DFT-HSE06 run on MgGa2GeO6 in R3, rhombohedral finished: theoretical band gap = 4.7 eV
DFT-r2SCAN run on Li2Si in R-3m, rhombohedral finished: r2SCAN electron-phonon resistivity at 300 K in the lowest-resistivity direction = 13.49 μΩ cm, resistivity ratio of the least conductive to the most conductive direction at the r2SCAN level = 3.67, phonon-limited resistivity at 77 K from the Ziman formula (r2SCAN) = 2.05 μΩ cm, phonon-limited temperature coefficient of resistivity α (300 K) = 0.394 % per K, Drude mean free time of electrons at 300 K from the r2SCAN functional = 15.9 fs, unscreened plasma frequency ωp from the r²SCAN functional = 4.15 eV
r²SCAN+rVV10 run on LaBiSe in I4/mmm finished: ρ = 8.05 g cm⁻³, formation energy with respect to competing phases = 19 meV per atom, cohesive energy = 4.82 eV atom⁻¹, density of states at the Fermi level = 0.09 per eV per atom
DFT-r2SCAN run on ScHfP2 in R-3m, rhombohedral finished: line resistivity at 8 nm linewidth and 300 K (square cross-section, r2SCAN) = 33.8 μΩ cm
DFT-r2SCAN run on RbTlWO4 in C2/c finished: high-frequency dielectric constant = 3.35, frequency of the lowest Γ-point optical mode = 34 1/cm, maximum phonon frequency ω_max at Γ (with NAC) = 924 1/cm
r²SCAN+rVV10 run on LiCaAs in P63/mmc, hexagonal finished: frequency of the lowest Γ-point optical mode = 77 1/cm, phonon ω_max = 458 1/cm
DFT-PBEsol run on CaPd5P in P4/mmm finished: square-wire resistivity ρ (w = 8 nm, T = 300 K) = 25.0 μΩ cm
DFT-PBEsol run on ThCoSi in I41md, tetragonal finished: theoretical band gap = 0.0 eV
DFT-r2SCAN run on W9Al2Si in P-3c1, trigonal finished: atomic volume = 15 A^3/atom
DFT-r2SCAN run on Cs2TlAlF6 in Fm-3m, cubic finished: εs = 10
anisotropic Eliashberg theory in r²SCAN run on CuPH in P4/nmm finished: Tc within anisotropic Migdal-Eliashberg theory at the r2SCAN level = 0.2 K
r²SCAN+rVV10 run on delafossite AgLuO2 finished: bulk modulus B0 = 127 GPa
DFT-r2SCAN run on Pr4O5Se in Pm, monoclinic finished: high-frequency dielectric constant = 4.79, frequency of the lowest Γ-point optical mode = 52 1/cm, maximum phonon frequency ω_max at Γ (with NAC) = 541 1/cm, average frequency of the IR-active modes = 65 1/cm
DFT-r2SCAN run on K2TlAsS3 in Cm finished: atomic volume = 28 A^3/atom
r²SCAN with independent particles and HSE06's gap, at 589 nm run on RbNaBr6 in P2/m, monoclinic finished: optical birefringence at λ = 589 nm (provided ħω is below the direct bandgap) = 0.830, real part of the refractive index at 589 nm (provided the direct gap exceeds the photon energy) = 2.16
DFT-HSE06 run on Na2O2 in Cmce, orthorhombic finished: theoretical Eg^dir = 4.79 eV
vdW-DF-cx run on RbTlS in P3m1, trigonal finished: ρ = 5.32 g cm⁻³, formation energy with respect to competing phases = 39 meV per atom
HSE06+D3 run on HgSbS2Br in C2/m, monoclinic finished: theoretical band gap = 2.0 eV
r²SCAN, of the electrons alone, at long wavelengths run on SnGeSe3 in Cmc21, orthorhombic finished: optical birefringence = 0.377, optical index n = 2.885
DFT-r2SCAN run on LiPdSb in F-43m, cubic finished: ρ = 6.72 g cm⁻³, formation energy with respect to competing phases = 46 meV per atom, cohesive energy = 3.31 eV atom⁻¹, density of states at the Fermi level = 0.46 per eV per atom
r²SCAN+D4 run on LiGa(CN2)2 in C2/m, monoclinic finished: magnetic moment = 0.0 Bohr magnetons per atom
DFT-r2SCAN run on LiGaH4 in I41/a, tetragonal finished: atomic volume = 10 A^3/atom
DFT-r2SCAN run on Li3MgCd2Sb3 in Imm2, orthorhombic finished: largest principal effective mass of holes = 0.45 m_0, hole DOS mass = 0.92 m_0, separation ΔE between the top valence band and the next lower band at the hole band edge = 0.02 eV, minimum splitting between the top two valence bands near the VBM = 0.00 eV
DFT-r2SCAN run on CaNi2Pt3 in P6/mmm, hexagonal finished: atomic volume = 16 A^3/atom
r²SCAN+rVV10 run on clausthalite (PbSe) finished: averaged effective mass of the heavier carrier type (electron or hole) = 0.17 m_0
r²SCAN+rVV10 run on Ac2NiPo6 in Amm2, orthorhombic finished: atomic volume = 34 A^3/atom
the Bethe-Salpeter equation (on r²SCAN's bands) run on Hg3RhSe2F5 in Cm, monoclinic finished: S1 exciton binding energy (BSE) = 0.967 eV, singlet–triplet energy gap ΔEST = 541.9 meV
r²SCAN+rVV10 run on Ba3In2UO9 in P-3m1, trigonal finished: atomic volume = 15 A^3/atom
DFT-r2SCAN run on Nb3PTe3 in P63/m finished: atomic volume = 24 A^3/atom
anisotropic Eliashberg theory in r²SCAN run on KPb4S5 in I4/m, tetragonal finished: Tc within anisotropic Migdal-Eliashberg theory at the r2SCAN level = 6.0 K
DFT-r2SCAN run on Cs2CaSnH6 in P4mm, tetragonal finished: magnetic moment = 0.0 Bohr magnetons per atom
PBEsol with the coupling to phonons run on CaRh6BeSi3 in P-6m2, hexagonal finished: Sommerfeld coefficient = 15.57 mJ/(mol K²)